Experimentally, NiSi (Pnma) has a work function of 4.84 eV (approximate value). We ran r2SCAN+rVV10//rev-vdW-DF2 on the (1 0 2) surface plane of NiSi (Pnma) (outer planes as cut: Si/Si/Ni/Si at depths of 0.0/0.1/0.3/0.4 Å, axes: 5.2 × 3.4 × 5.6 Å) (remark: not checked against measurements) and found that its work function is 4.79 eV.

We ran transition-state theory on optB88-vdW//r2SCAN+rVV10 on the reaction O-H* + AlCl3 → O-AlCl2* + HCl on OH-terminated amorphous SiO$_2$ (4.1 OH nm⁻²) (10 Pa gas pressure, 1.45 nm² cell) (remark: r2SCAN+rVV10 missed its lab check on sticking probabilities; one patch of a glass that a learned potential made; the adsorbed and transition states count from slightly different forms of the surface; the slab has a lower form) and found that its Arrhenius activation energy of the reaction from the adsorbed state (250 °C) is 0.63 eV and its log10 of the rate constant of the reaction from the adsorbed state in s⁻¹ (250 °C) is 5.8.

When a Ga atom (bonded to 4 O at 1.79 to 1.87 Å) in a-InGaZnO$_4$ (cooling rate 3 K/ps) (pristine, quenched model 5) is calculated with r2SCAN (remark: such values missed their lab check; a learned potential made the glass), the quadrupole coupling C_Q of ⁷¹Ga is 21.7 MHz and the field-gradient asymmetry η is 0.55.

When Gd replacing Al at the 180° (21-30) DW in wurtzite-phase AlN (stepped IDB* (a kink each 2½ cells), propagating through movement of those kinks, net defect charge 0, one defect in each 82 Å² of wall) is calculated with PBEsol on r2SCAN+rVV10 geometries (remark: not checked against measurements; a deeper place may be missing), the binding energy to the wall (positive if they attract) is 0.044 eV.

We ran transition-state theory on r2SCAN+rVV10 on MoCl5 adsorbed on a full inhibitor layer of aniline (bound by aniline → aniline*; 1.8 per nm²), less one molecule per cell, on bare Pt(111) (1.67 nm² cell, gas at 10 Pa) (remark: not checked against measurements; with estimated vibrations) and found that its log10 of the equilibrium fractional coverage by the intact molecule, ignoring reactions (400 °C) is 0.0.

When Al-site Fe (FeAl) in MgAl$_2$O$_4$ spinel (Fd-3m) is calculated with r2SCAN, the local moment on the Fe atom (charge 0, in its PAW sphere) is 4.13 μB and the local moment on the Fe atom (charge -1, in its PAW sphere) is 3.60 μB.

When Al$_6$Re (Cmcm) is calculated with PBEsol (remark: not checked against measurements), the ballistic conductance per area (across the (111) plane) is 0.255 ×10¹⁵ S/m² and the ballistic conductance per area (mean over all planes) is 0.259 ×10¹⁵ S/m².

We ran PBEsol (partly with r2SCAN force constants) + T-matrix on C-site F (FC) in 4H-SiC (4H phase, off-center F_C(h) in the -1 charge state) (remark: not checked against measurements; the defect's scattering is probably a little low; a weak resonance can come from the cell's size; from a small supercell, whose images affect the defect strongly) and found that its resonant phonon-scattering frequency is 4.3 THz.

When an O vacancy in amorphous In-Ga-Zn oxide (In:Ga:Zn = 1:3:6) (mean over O sites bonded to 1 In + 1 Ga + 1 Zn) is calculated with r2SCAN (remark: a learned potential made the glass; not checked against measurements), the energy relative to the average O site (charge +2) is -0.09 eV.

We ran ωB97M-V//ωB97X-D3(BJ) on the gas-phase dissociation Ta(NtBu)H3⁺ (rearranged) → TaH3 + NtBu⁺ (rearranged) (remark: not checked against measurements; unsure, as CCSD(T) disagrees) and found that its dissociation energy at 0 K is 4.50 eV.

We ran ωB97M-V without VV10//ωB97X-D3(BJ) on gaseous AsH(NH2) (name: amidohydridoarsenic) (remark: not checked against measurements) and found that its mean static electronic polarizability is 6.62 Å³.

When the reaction Al(dmap)* → Al* + dmap* on Cu(111) (dmap: 1-dimethylamino-2-propoxide) is calculated with harmonic transition-state theory on rev-vdW-DF2 (remark: this method missed its lab check on barriers; the saddle has no imaginary mode on a rigid slab; DFT didn't follow the whole path), the log10 of the forward rate constant in s⁻¹ (200 °C) is -9.2, the log10 of the forward rate constant in s⁻¹ (300 °C) is -5.5, the log10 of the forward rate constant in s⁻¹ (400 °C) is -2.8 and the log10 of the backward rate constant in s⁻¹ (300 °C, per site at unit coverages) is 10.1.

When a free pair of neutral helium and yttrium atoms (state: lowest found, energy reference: free atoms) is calculated with scalar-relativistic CCSD(T) (remark: not checked against measurements), the interaction energy (1.3 Å apart) is 7.394 eV, the interaction energy (1.4 Å apart) is 4.979 eV, the interaction energy (1.5 Å apart) is 3.354 eV, the interaction energy (1.6 Å apart) is 2.277 eV, the interaction energy (1.8 Å apart) is 1.130 eV and the interaction energy (2 Å apart) is 0.655 eV.

We ran r2SCAN-D4//ωB97X-D3(BJ) on the gas-phase dissociative ionization e⁻ + Co(MeCp)(CO) → Co(CO) + MeCp⁺ + 2 e⁻ (remark: not checked against measurements; a ground state's spin is unsure) and found that its thermochemical threshold energy at 0 K is 11.63 eV.

We ran harmonic transition-state theory on r2SCAN+rVV10//rev-vdW-DF2 on the reaction Ni(CH3N(CH3)CH2CHN(CH3)CH3)Cl2* → NiCl2* + CH3N(CH3)CH2CHN(CH3)CH3* on Ni-terminated δ-Ni2Si(100) (axes b < a < c) (remark: the same calculation in rev-vdW-DF2 missed its lab check on barriers; the barrier may be far too high, as the path may not begin at the reactant's lowest pose) and found that its log10 of the forward rate constant in s⁻¹ (200 °C) is 6.6, its log10 of the forward rate constant in s⁻¹ (300 °C) is 7.6, its log10 of the forward rate constant in s⁻¹ (400 °C) is 8.3 and its log10 of the backward rate constant in s⁻¹ (300 °C, per site at unit coverages) is 3.6.

We ran PBEsol (partly with r2SCAN force constants) + T-matrix and Boltzmann transport on W on Al's site in alpha-Al2O3 (R-3c) (charge +3, no free-carrier scattering, 1e20 defects/cm³) (remark: the same calculation in r2SCAN missed its lab check on dopants that give free carriers; the defect's scattering is probably a little low) and found that its mean phonon-defect scattering rate (2 THz) is 8.9 ns⁻¹, its mean phonon-defect scattering rate (3 THz) is 310 ns⁻¹, its mean phonon-defect scattering rate (4 THz) is 350 ns⁻¹, its mean phonon-defect scattering rate (6 THz) is 180 ns⁻¹, its mean phonon-defect scattering rate (8 THz) is 220 ns⁻¹ and its mean phonon-defect scattering rate (12 THz) is 210 ns⁻¹.

We ran r2SCAN on HSE06 geometries on an Al–Au defect pair (AlSi–AuSi) in Si-I (charge +1, spin 1/2, about Cs symmetry, nucleus: Si with 4 Si at 2.35 to 2.36 Å, 3.77 Å from the atom with the most spin) and found that its net spin on the atom (in its Voronoi cell) is 0.021 electrons.

We ran PBE0-D3(BJ)//ωB97X-D3(BJ) on the O-loss channel forming IrCl3⁻ in DEA to gaseous IrOCl3 (remark: not checked against measurements; a ground state's spin is unsure) and found that its thermochemical threshold energy at 0 K is 0.49 eV.

When the gas-phase dissociation MoMeCl2 → MoMeCl + Cl is calculated with B2GP-PLYP-D3(BJ)//ωB97X-D3(BJ) (remark: not checked against measurements), the bond dissociation energy at 0 K is 4.11 eV.

When a free-standing 3.08 nm thick (111) film of Ag (Fm-3m) (13 atomic layers thick, [10-1] transport at 300 K, states projected onto atom-centered spheres) is calculated with r2SCAN, the share of the ballistic conductance (layer 1 from the top) is 7.7 %, the share of the ballistic conductance (layer 2 from the top) is 7.6 %, the share of the ballistic conductance (layer 3 from the top) is 7.7 %, the share of the ballistic conductance (layer 4 from the top) is 7.7 %, the share of the ballistic conductance (layer 5 from the top) is 7.7 % and the share of the ballistic conductance (layer 6 from the top) is 7.7 %.

We ran PBEsol on polar orthorhombic (Pca21) Hf0.5Zr0.5O2 with Y on 3.12% of the cation sites, Gd on 3.12% of the cation sites and compensating vacancies on 1.56% of the O sites (stress-free, one quasi-random Hf15Zr15YGdO63 cell, uniform polarization reversal with the polar and spacer layers swapping roles) (remark: not checked against measurements) and found that its switching barrier is 46.0 meV per formula unit, its energy of the reversed state relative to the start, with the dopants left in place is 16.8 meV per formula unit and its spontaneous polarization (half the charge switched along c) is 48.9 μC/cm².

We ran r2SCAN-D4//ωB97X-D3(BJ) on the gas-phase dissociation In(MeCp) → In + MeCp (remark: not checked against measurements) and found that its bond dissociation energy at 0 K is 2.98 eV.

When oxygen vacancy in amorphous In–Ga–Zn–O (In:Ga:Zn = 2:3:1) (174-atom cell, configuration 4, Fermi energy at the conduction band edge, ½O$_2$ reference) is calculated with HISS (remark: a learned potential made the glass; not checked against measurements; corrected for the glass's own relaxation), the formation energy at the most stable site (charge +2) is 3.59 eV.

We ran r2SCAN on unsaturated Si bond on an Si atom bonded to one Ge, one O and one Si near the interface of HfO$_2$/SiO$_2$ on Si$_{0.75}$Ge$_{0.25}$(001) with the in-plane lattice constant of Si (0.6 Å into the Si0.75Ge0.25 from interface 1, the upper (001) face of Si0.75Ge0.25 against SiO2, total charge +1, reaction: Si-H → bare Si + H in a nearby bond) (remark: one path at one site in one model; the same calculation in HSE06 missed its lab check) and found that its reverse barrier is 0.76 eV.